crystal & symmetry & system & theory & remark & result \\
\hline
Zn$_4$SeS$_3$ & P$\bar{4}$3m & Re$_{Zn}$, an ordered alloy, with the pure elements as reservoirs & HSE & a hybrid suits this metal reservoir poorly; not checked against measurements & energy of defect formation with the Fermi level at the gap centre 4.16 eV; favored charge state for the Fermi level at the gap center 1 e; formation energy E$_f$ of the defect with charge +3 for a Fermi level at the top of the valence band 1.87 eV; formation energy E$_f$ of the defect with charge +2 for a Fermi level at the top of the valence band 1.96 eV; formation energy E$_f$ of the defect with charge +1 for a Fermi level at the top of the valence band 2.64 eV; formation energy E$_f$ of the defect with charge 0 for a Fermi level at the top of the valence band 4.50 eV \\
aluminum antimonide & - & Rh$_{Al}$, in the growth that favours it most, with chemical potentials relative to the elements of -1.83 eV for Rh and -0.48 eV for Al & r2SCAN+rVV10 with HSE06 band edges & not checked against measurements & energy of defect formation with the Fermi level at the gap centre 3.35 eV \\
Bi$_3$SbTe$_6$ & R$\bar{3}$m & Ag$_{i}$, an ordered alloy, with the pure elements as reservoirs & r2SCAN+rVV10 with HSE06 band edges & a lower state may be missing; not checked against measurements & energy of defect formation with the Fermi level at the gap centre 0.37 eV; favored charge state for the Fermi level at the gap center 1 e \\
Al$_7$BN$_8$ & Cm & K$_{B}$, an ordered alloy, with the pure elements as reservoirs & rev-vdW-DF2 with HSE06 band edges & not converged with the cell's size; not checked against measurements & energy of defect formation with the Fermi level at the gap centre 3.33 eV; favored charge state for the Fermi level at the gap center -2 e \\
rhombohedral yttrium oxyfluoride & R$\bar{3}$m & Be$_{Y}$, with the pure elements as reservoirs & HSE & a hybrid suits this metal reservoir poorly; not checked against measurements & energy of defect formation with the Fermi level at the gap centre 5.18 eV; favored charge state for the Fermi level at the gap center -1 e; formation energy E$_f$ of the defect with charge +3 for a Fermi level at the top of the valence band 3.03 eV; formation energy E$_f$ of the defect with charge +2 for a Fermi level at the top of the valence band 4.13 eV; formation energy E$_f$ of the defect with charge +1 for a Fermi level at the top of the valence band 5.27 eV; formation energy E$_f$ of the defect with charge -1 for a Fermi level at the top of the valence band 8.50 eV \\
HZO & Cmmm & Mn$_{Zr}$, with the pure elements as reservoirs & HSE & a hybrid suits this metal reservoir poorly; not checked against measurements & energy of defect formation with the Fermi level at the gap centre 5.35 eV; favored charge state for the Fermi level at the gap center -1 e; formation energy E$_f$ of the defect with charge +3 for a Fermi level at the top of the valence band 5.46 eV; formation energy E$_f$ of the defect with charge +2 for a Fermi level at the top of the valence band 5.54 eV; formation energy E$_f$ of the defect with charge +1 for a Fermi level at the top of the valence band 5.67 eV; formation energy E$_f$ of the defect with charge 0 for a Fermi level at the top of the valence band 6.16 eV \\
alpha-molybdenum ditelluride & - & Gd$_{Mo}$, with the pure elements as reservoirs & rev-vdW-DF2 with HSE06 band edges & the guest's 4f shell is frozen; not checked against measurements & energy of defect formation with the Fermi level at the gap centre -0.62 eV; favored charge state for the Fermi level at the gap center -1 e \\
ordered inverse spinel zinc orthostannate & P4$_1$22 & As$_{Zn}$, on the 4a site with 6 O neighbours at a mean 2.13 Å, with the pure elements as reservoirs & rev-vdW-DF2 with HSE06 band edges & an unsure finite-size correction; not checked against measurements & energy of defect formation with the Fermi level at the gap centre 0.49 eV; favored charge state for the Fermi level at the gap center 3 e \\
corundum-type gallium(III) oxide & - & Sr$_{Ga}$, with the pure elements as reservoirs & r2SCAN with HSE06 band edges & not converged with the cell's size; not checked against measurements & energy of defect formation with the Fermi level at the gap centre 1.32 eV; favored charge state for the Fermi level at the gap center -1 e \\
GaAl$_3$P$_4$ & P$\bar{4}$3m & Ta$_{i}$, an ordered alloy, with the pure elements as reservoirs & HSE & a lower state may be missing; a hybrid suits this metal reservoir poorly; not checked against measurements & energy of defect formation with the Fermi level at the gap centre 3.36 eV; favored charge state for the Fermi level at the gap center 1 e; formation energy E$_f$ of the defect with charge +2 for a Fermi level at the top of the valence band 1.14 eV; formation energy E$_f$ of the defect with charge +1 for a Fermi level at the top of the valence band 2.21 eV; formation energy E$_f$ of the defect with charge 0 for a Fermi level at the top of the valence band 4.01 eV; formation energy E$_f$ of the defect with charge -1 for a Fermi level at the top of the valence band 6.32 eV \\
orthorhombic strontium bismuth tantalate & Cmc2$_1$ & Co$_{i}$, with the pure elements as reservoirs & HSE & a lower state may be missing; a hybrid suits this metal reservoir poorly; not checked against measurements & energy of defect formation with the Fermi level at the gap centre -0.45 eV; favored charge state for the Fermi level at the gap center 2 e; formation energy E$_f$ of the defect with charge +4 for a Fermi level at the top of the valence band -6.91 eV; formation energy E$_f$ of the defect with charge +3 for a Fermi level at the top of the valence band -5.93 eV; formation energy E$_f$ of the defect with charge +2 for a Fermi level at the top of the valence band -4.20 eV; formation energy E$_f$ of the defect with charge +1 for a Fermi level at the top of the valence band -1.39 eV \\
tetragonal BTO & - & Ag$_{Ti}$, with the pure elements as reservoirs & rev-vdW-DF2 with HSE06 band edges & the perfect host is probably unstable at 0 K; not checked against measurements & energy of defect formation with the Fermi level at the gap centre 9.97 eV; favored charge state for the Fermi level at the gap center -2 e \\